We ran DFT-r2SCAN on RuCoNi₂Si₈ [Cm, No. 8] and found that its N(E) within ~0.4 eV of EF is 0.262 states/eV per atom.
We ran DFT-PBE on Ca₄Sc₂Mn₂O₁₁ [P4/mmm, No. 123] (on the lattice of Ca4Al2Mn2O11) and found that its largest atomic spin magnetic moment is 2.217 μB.
We ran DFT-r2SCAN on Pt₂CuAl₅ [Pm, No. 6] and found that its a-axis lattice constant is 4.491 angstrom, its unit-cell edge length b is 3.019 angstrom, its lattice parameter c is 8.824 angstrom, its density is 8.376 g/cc, its average nearest-neighbor distance ⟨dNN⟩ is 2.559 angstrom and its β (conventional cell) is 102.7 degrees.
We ran DFT (LDA) on MoGeC₂ [P3m1, No. 156] and found that its N(E) within ~0.2 eV of EF is 0.423 states/eV per atom.
We ran PBE+D3(BJ) on magnesium silicon nitride [R-3m, No. 166] (remark: doubtful: it includes the strain energy of another functional's geometry) and found that its formation enthalpy is -1.05 eV/atom.
We ran MACE-MPA-0 (machine-learned potential) on gallium antimonide [Pmmn, No. 59] and found that its mean atomic volume is 24.1 Å^3/atom.
When zinc-blende CdSe [F-43m] is calculated with DFT-r2SCAN, the calculated min. direct gap is 1.019 eV. In the lab, it shows a band gap of 1.67 eV (zincblende).
When Sn₅Ge [Cm, No. 8] is calculated with TPSS, the N(E) within ~0.4 eV of EF is 0.101 states/eV per atom.
We ran r²SCAN+rVV10 on HfTi₃Si₂Ge₂ [Pm, No. 6] (-2.25% biaxial strain in the (001) plane) and found that its calculated energy band gap is 0.00 eV.
We ran SevenNet-0 (machine-learned potential) on Ni₄Au₅Sn₃ [P3m1, No. 156] (remark: doubtful: it relaxed to a cell whose proportions differ from the given one's by over 8%) and found that its formation enthalpy is -0.03 eV/atom.
When FeCo₇ [P4/mmm, No. 123] is calculated with vdW-DF-C09, the N(E) within ~0.2 eV of EF is 1.153 states/eV per atom, the spin polarisation of the electronic states near the Fermi level is -58.47 % and the largest atomic spin magnetic moment is 2.560 μB.
We ran DFT-PBE on CuAgN2O4 [Cm] and found that its density is 3.350 g/cc, its average nearest-neighbor distance ⟨dNN⟩ is 1.446 angstrom, its lattice parameter c is 7.671 angstrom, its β (conventional cell) is 104.7 degrees and its Cu-site bond length averaged over the 6 nearest neighbours is 2.421 angstrom.